MgCd2Te2Se (P1) by r2SCAN => harmonic mean of the directional hole effective masses 0.342 m₀, energy of mixing ΔE$_{mix}$ (reference states: MgCd$_2$Te$_3$ and MgCd$_2$Se$_3$, both in space group Cc) 13.3 meV atom⁻¹
ordered Mg$_{0.2}$Cd$_{0.2}$Zn$_{0.6}$Te (Cm) by WC => harmonic mean of the directional hole effective masses 0.217 m₀
S1 Se1 Sn1 (C2/c), sheet, 3 layers thick by mBEEF => harmonic mean of the directional hole effective masses 0.778 m₀
tungsten osmium telluride (W$_2$OsTe$_4$) (P$\bar{1}$) by r2SCAN => harmonic mean of the directional hole effective masses 0.942 m₀
yttrium scandium indium selenide (Y$_2$ScIn$_3$Se$_6$) (C2/m) by LDA => harmonic mean of the directional hole effective masses 0.204 m₀
S4 Sn1 Te1 (Pmn2$_1$), sheet, 4 layers thick by LDA => harmonic mean of the directional hole effective masses 0.568 m₀
As1 Ba2 H2 Mg2 P1 (P31m) by r2SCAN => harmonic mean of the directional hole effective masses 0.626 m₀, energy of mixing ΔE$_{mix}$ (reference states: BaMgAsH and BaMgPH, both in space group P3m1) 0.408 meV atom⁻¹
ordered Sr$_{0.5}$Ca$_{0.5}$AsP$_2$ (P1) by r2SCAN+D3(BJ) => harmonic mean of the directional hole effective masses 0.475 m₀
Ca1 P1 S1 Y1 (R3m) by HISS => harmonic mean of the directional hole effective masses 0.468 m₀, G$_{VRH}$ 51.44 GPa, VRH Young's modulus 124.6 GPa, elastic stiffness constant C$_{11}$ 142.9 GPa, elastic stiffness constant C$_{12}$ 36.75 GPa, elastic stiffness constant C$_{13}$ 40.34 GPa
calcium thorium iodide (CaThI$_6$) (C2/m) by HISS+SOC (remark: doubtful) => harmonic mean of the directional hole effective masses 0.800 m₀
As1 O3 Sr1 (C2/m) by PBEsol (remark: doubtful) => harmonic mean of the directional hole effective masses 0.682 m₀
ordered SnS$_{1.6}$Se$_{0.4}$ (C2/m), sheet, 2 layers thick by r2SCAN+D3(BJ) => harmonic mean of the directional hole effective masses 0.446 m₀
Sr$_2$GeO$_4$ (strontium orthogermanate) (I4/mmm) by rSCAN (remark: doubtful) => harmonic mean of the directional hole effective masses 1.367 m₀
GaTaO4 (I41md) by LDA => harmonic mean of the directional hole effective masses 1.909 m₀
Sn2O3 (C2/m), sheet, 1 layer by r2SCAN+D3(BJ)-ATM => harmonic mean of the directional hole effective masses 0.956 m₀
scandium indium chromium oxide (ScInCr$_2$O$_8$) (P$\bar{3}$m1) by PBEsol => harmonic mean of the directional hole effective masses 1.270 m₀, median ħω of optical transitions 4.487 eV